First-principles data

Compound; System; Method; Remark; Result
Si(100)-(2×1), with one H on each dimer atom; etch step (*Si)2(*SiH)Si• + CF4(g) → (*Si)2(*SiH)SiF + CF3(g) (the dangling bond taking F from CF4), 1.18 nm² cell; transition-state theory on rev-vdW-DF2//r²SCAN+rVV10; "r2SCAN+rVV10 missed its lab check on barriers; semilocal DFT tends to lower or remove radicals' barriers"; "log10 of the reaction rate per free site in s⁻¹ from the gas phase at 1 Torr and 25 °C -12.2; log10 of the reaction rate per free site in s⁻¹ from the gas phase at 1 Torr and 250 °C -5.4; log10 of the reaction rate per free site in s⁻¹ from the gas phase at 1 Torr and 600 °C -1.6; log₁₀ of the surface reaction rate constant k (s⁻¹) from the adsorbed state at 25 °C -4.6; log₁₀ of the surface reaction rate constant k (s⁻¹) from the adsorbed state at 250 °C 2.9"
Si₂=Se• centre in place of the Si₂=N• dangling bond near the interface of Si2N2O on Si(001); 0.4 Å from interface 1 on the amorphous Si2N2O side; HSE06; one site in one model; "spin-only total magnetic moment of the supercell, charge state +2 0.00 μ_B; nearest-neighbor distance of the Se atom, to Si, charge state +2 2.281 angstrom; net atomic charge on the Se atom from IAO population analysis, charge state +2 -0.05 e"